First-principles data

Q: What does HSE06 give for the point defect V_Sn⁰ in CoIr₂Sc₃Sn₃ (P6̄2m) (27-atom supercell, referenced to the pure elements) (remark: doubtful: it includes the strain energy of another functional's geometry)?
A: The formation energy is 2.89 eV.